Task: estimate the r²SCAN result for neutral O in an interstitial position in Sn<sub>2</sub>SrTe<sub>3</sub> (P-3m1) (cell size N<sub>atoms</sub> = 24).
Answer: maximum displacement of a host atom from its unrelaxed position 0.416 Å

Task: estimate the HSE06 result for Ca5MgS6 (C2/m).
Answer: formation energy -2.2 eV/atom

Task: estimate the r²SCAN result for a neutral Se vacancy in a sheet of HgSe (32-atom cell).
Answer: distance between the outermost atomic planes 2.923 Å, mean outward NN displacement Δr around the defect -0.245 Å and maximum displacement of a host atom from its unrelaxed position 0.694 Å

Q: What does r²SCAN give for Mn substituting for Ge (site 2 of 2) in Ge3N4 (P31c) (1 in 12)?
A: The energy of substitution is 0.9 eV.

Q: What does LDA give for Sb substituting for Te (next to 1 Ag and 2 In) in AgIn5Te8 (P-42m) (1 in 16) (remark: doubtful: it includes the strain energy of another functional's geometry)?
A: The energy of substitution is 0.9 eV.

Task: estimate the vdW-DF3-opt2 result for the (1 0 0) surface plane of trirutile O<sub>6</sub>Ta<sub>2</sub>Zn (film thickness 4.7 Å) (remark: doubtful: it includes the strain energy of another functional's geometry).
Answer: surface energy per unit area 1.1 J/m²

Q: What does r²SCAN give for a neutral Ru vacancy (next to 8 Al) in RuCoAl2 (Pmm2) (24-atom cell, from the pure elements)?
A: The formation energy is 1.6 eV.

Task: estimate the r²SCAN result for the (10-10) surface of Rb2LiTiCl6 (P-3m1) (18.1 Å film) (remark: doubtful: the cells may differ in a second way, such as a distortion that only some of them made, so their differences needn't come from the stated change).
Answer: calculated band gap 0.6 eV

Task: estimate the PBEsol result for In<sub>4</sub>MnRu<sub>3</sub>Sn<sub>4</sub> (P4).
Answer: formation energy -0.1 eV/atom

Q: What does PET-OMat-S (machine-learned potential) give for Ir<sub>4</sub>Rh<sub>5</sub> (I4/mmm)?
A: The formation energy is 0.0 eV/atom.

Q: What does LDA give for CrS<sub>6</sub>Sb<sub>2</sub> (C2/m)?
A: The magnetic moment per atom is 0.2 μ_B/atom.

Task: estimate the SCAN+rVV10 result for the (0 0 1) surface plane of F<sub>8</sub>Zn<sub>2</sub>Zr (C2/m) (film thickness 12.8 Å).
Answer: valence band maximum below the vacuum level 8.7 eV

Q: What does r²SCAN give for the (1 0 0) surface plane of AuPdSi<sub>2</sub>Sr (I-4m2) (film thickness 8.7 Å)?
A: The electronic DOS in a window of about ±0.2 eV centered on the Fermi energy is 0.542 states/eV per atom.

Q: What does SG4 give for the (1 0 1) surface plane of BaCuMg (P4/nmm) (film thickness 7.8 Å)?
A: The E<sub>vac</sub> − E<sub>F</sub> is 3.2 eV.

Q: What does PBEsol give for Cl on the Se site (site 1 of 2) in BCuSe<sub>2</sub> (Pna2<sub>1</sub>) (1 out of 16)?
A: The energy of substitution is 1.2 eV.

Q: What does PBEsol give for a neutral Sc vacancy in ScCrO3 (Pnma) (40-atom cell) (remark: not the ground state)?
A: The total magnetic moment per cell is 21 Bohr magnetons and the maximum local spin moment is 2.172 Bohr magnetons.